Computed values

## Ca-doped polar orthorhombic HfO2 (Pca2₁) with Ca on 3.12% of cation sites and charge-compensating vacancies on 1.56% of O sites, film orientation (111), 0% biaxial strain, Hf31CaO63 simulation cell, one quasi-random structure
r2SCAN+rVV10 results
Z*(Ca), mean: 2.55 e
Z*(Hf), mean: 5.17 e
Z*(O), mean: -2.58 e

## free-standing (110) film of 7 cation layers cut from zinc blende (F-43m) ZnO, clean slab, indexed to a 4.5 × 4.5 × 4.5 Å bulk cell
HSE06 on r2SCAN+rVV10 geometries results
remark: not checked against measurements
surface energy σ (mean of both faces): 1.03 J/m^2
energy relative to bulk wurtzite (P63mc): 289.8 meV per cation
energy of the crystal that it was cut from relative to the bulk wurtzite (P63mc) phase: 22.5 meV per cation
abs(E_vac(top face) − E_vac(bottom face)): 0.00 eV

## interstitial O in amorphous In-Ga-Zn oxide (In:Ga:Zn = 1:3:2), at a site where it rests at charge 0 as a peroxide ion, with O bonded to Zn at 2.06 Å, In at 2.16 Å, Zn at 2.17 Å, and O bonded to Zn at 1.94 Å, Zn at 1.99 Å, Fermi level at the conduction band minimum, against ½O2
DD-PBE0 results
remark: a learned potential made the glass; not checked against measurements, and a related check on crystals missed; one site in one model
E_form, charge state 0: 1.26 eV
E_form, charge state -2: -2.26 eV

## vapor-phase HCl addition to MoO2F2 producing MoO(OH)ClF2
transition-state theory with Eckart tunneling on PW6B95-D3(BJ)//ωB97X-D3(BJ) results
remark: not checked against measurements; part of the path wasn't followed, so the barrier may be higher; may be far slower at low pressure
log10 k at 100 °C (high-pressure limit, k in cm³ molecule⁻¹ s⁻¹): -21.1
log10 k at 200 °C (high-pressure limit, k in cm³ molecule⁻¹ s⁻¹): -19.5
log10 k at 300 °C (high-pressure limit, k in cm³ molecule⁻¹ s⁻¹): -18.4
log10 k at 400 °C (high-pressure limit, k in cm³ molecule⁻¹ s⁻¹): -17.6

## rhodium, O_i, in the energetically most favorable arrangement on its migration route
DFT-r2SCAN results
remark: the same calculation in PBEsol missed its lab check
trace of the relaxation volume tensor: 11.8 Å³

## non-crystalline InGaZnO4 formed by cooling at 270 kelvin per picosecond, Ga atom (bonded to 4 O at 1.83 to 1.86 Å), defect-free, melt-quenched sample 8
DFT-r2SCAN results
remark: such values missed their lab check; a learned potential made the glass
⁷¹Ga C_Q: -19.2 MHz
asymmetry parameter η of the electric field gradient tensor: 0.05

## HZO [#7], N_i, polar orthorhombic phase, Hf and Zr in alternate (001) planes, charge -2, spin 1/2, about C1 symmetry, nucleus: Zr with 1 N at 2.11 Å and 7 O at 2.14 to 2.61 Å, 2.11 Å from the atom with the most spin
PBEsol on HSE06 geometries results
remark: this charge is never the stable one; the isotropic part is numerically unsure by about 3 MHz; the isotropic part lacks core polarization
⁹¹Zr isotropic hyperfine coupling constant: 12.0 MHz

## slab of Ge(111) whose top-layer atoms are each capped with one Cl, etch step (*Ge)3GeCl + HF(g) → (*Ge)2GeClF + *GeH (HF breaking the Ge-Ge back bond), 1.25 nm² surface cell
HSE06-D3(BJ)//r2SCAN+rVV10 with a ωB97M-V cluster correction results
remark: r2SCAN+rVV10 missed its lab check on barriers
Ea (from the adsorbed state): 2.58 eV
barrier height relative to the separated reactants: 2.45 eV
reverse barrier: 1.45 eV

## amorphous multicomponent oxide with In, Ga and Zn cations in a mole ratio of 5:1:3, O atom (bonded to 3 In and 1 Zn; 2.80 Å from the defect) at an O vacancy (charge 0; the missing O was bonded to 3 In and 1 Zn; nearest metals In at 1.7 Å, In at 1.9 Å, Zn at 2.2 Å, In at 2.7 Å and In at 3.5 Å)
LAK on r2SCAN geometries results
remark: such values missed their lab check; a learned potential made the glass; the sign means little, as η is near 1
¹⁷O quadrupole coupling C_Q (eQV_zz/h): 1.31 MHz

## single PtS2 sheet on a polar monolayer Ga2S3 substrate of the α-In2Se3 structure type, 1×1 PtS2 overlayer on the sixfold side of a 1×1 polar layer strained to match it, polarization directed away from the overlayer
HSE06-D3(BJ) on r2SCAN+rVV10 geometries results
remark: not checked against measurements
electrostatic potential jump across the slab, top minus bottom vacuum: -1.832 V

## a free-standing (201) film of 5 cation layers cut from antipolar orthorhombic (Pbca) ZrO2, indexed on a 10.1 × 5.3 × 5.1 Å cell, bare
r2SCAN+rVV10 results
remark: not checked against measurements; it may have no barrier to the lower form; only metastable
⟨M–O⟩ bond length of 2-coordinated O at the lower-vacuum-level termination: 2.06 Å
average Bader charge QB of oxygen with 2 neighbouring cations at the face where the vacuum level is lower: -1.32 e
⟨M–O⟩ bond length of 3-coordinated O at the lower-vacuum-level termination: 2.14 Å
average Bader charge QB of oxygen with 3 neighbouring cations at the face where the vacuum level is lower: -1.31 e

## low quartz (silica), Ge_Si-O_i, charge -1, C1 symmetry, atom: the defect's O, with 1 Si, 1 Ge and 1 O as neighbours
RPBE at r2SCAN's lattice results
highest local vibrational mode (LVM) frequency with only this atom allowed to move: 564 cm^-1